## KCu$_{3}$S$_{2}$ [C2/m, #12]
r²SCAN+rVV10 results
E$_{form}$: -0.6 eV/atom

## Ni$_{2}$Pt [I4$_{1}$/amd, #141]
DFT (r2SCAN) results
E$_{form}$: -0.1 eV/atom

## GaGe [F$\bar{4}$3m, #216]
DFT (r2SCAN) results
E$_{form}$: 0.2 eV/atom

## LiAg$_{14}$In [Amm2, #38]
DFT (r2SCAN) results
E$_{form}$: 0.0 eV/atom

## In24MoSi23O72 [C2]
DFT (r2SCAN) results
E$_{form}$: -2.3 eV/atom

## Na$_{4}$OBr$_{2}$ [I4/mmm, #139]
DFT (r2SCAN) results
E$_{form}$: -1.6 eV/atom

## BiTeO$_{4}$ [Cc, #9]
r²SCAN+rVV10 results
E$_{form}$: -1.3 eV/atom

## ZnAlAsS [R3m, #160]
r²SCAN+rVV10 results
E$_{form}$: -0.8 eV/atom

## Sc$_{4}$BSe$_{3}$ [Cmmm, #65]
DFT (r2SCAN) results
E$_{form}$: -1.6 eV/atom

## Sc$_{4}$Ni$_{2}$In$_{5}$ [P2/m, #10]
DFT (r2SCAN) results
E$_{form}$: -0.5 eV/atom

## CaMgO$_{2}$ [R$\bar{3}$m, #166]
r²SCAN+rVV10 results
E$_{form}$: -3.1 eV/atom

## orthorhombic ZnGeN$_{2}$ [Pna2$_{1}$, #33]
DFT (r2SCAN) results
E$_{form}$: -0.3 eV/atom